Compound & Symmetry & Case & Method & Remark & Result \\
\hline
(010)-oriented Al2Si2O7 surface & P2_1/c, monoclinic & 9.3 Å thick & r²SCAN & - & electron affinity 3.3 eV \\
(100)-oriented Ta2Pd surface & Fmmm, orthorhombic & 12.7 Å thick & rev-vdW-DF2 & doubtful: it includes the strain energy of another functional's geometry & γ_surf 2.8 J/m2 \\
(100)-oriented Cs2TiClBr5 surface & I4mm, tetragonal & 3.7 Å thick & GGA-PBEsol & - & γ_surf 0.1 J/m2 \\
ZnInPS & R3m & Ga substituting for Zn, 1 in 7 & LDA & doubtful: the moment doesn't fit the electron count, so bands are partly filled on this k-mesh & cell spin magnetic moment 0.845 μ_B; maximum atom-resolved spin moment 0.257 μ_B \\
AsP & P2_1/m, monoclinic & atomically thin sheet, thickness 1 layer & r²SCAN+D4 & - & ionization energy 5.8 eV \\
TiPdNiGa & F-43m & (110) surface, 4.2 Å film & GGA-PBEsol & - & γ_surf 1.7 J/m2 \\
LaH2I & P-3m1, trigonal & atomically thin sheet, N = 2 layers & r²SCAN+D3(BJ) & - & harmonic mean of the directional hole effective masses 2.202 m_e \\
Ca6ZnAl & I4/mmm & (100) surface, 13.2 Å film & r²SCAN+rVV10 & - & vacuum work function 3.0 eV \\
Sn2HfSiO6 & R3, rhombohedral & neutral Hf vacancy, cell size N_atoms = 40 & DD-r²SCANH & doubtful: the moment doesn't fit the electron count, so bands are partly filled on this k-mesh & calculated max. energy gap near EF 2.632 eV; calculated electronic gap between occupied and empty levels 0.000 eV; cell spin magnetic moment 0.750 μ_B; maximum atom-resolved spin moment 0.186 μ_B \\
Tl3TeO3F3 & R3, rhombohedral & substitutional Cd impurity at the Tl site (next to 3 F and 3 O), sublattice concentration 1/9 & HSE06 & - & substitution energy 0.1 eV \\
(10-10)-oriented YbFe2 surface & P6_3/mmc, hexagonal & 8.6 Å thick & r²SCAN & 4f moments left out & net magnetization 1.6 μB/atom \\
MgYPt2 & - & (110) thin film, t ≈ 7 Å, outermost Mg atoms replaced with Cd & optB86b-vdW & - & vacuum work function 4.1 eV \\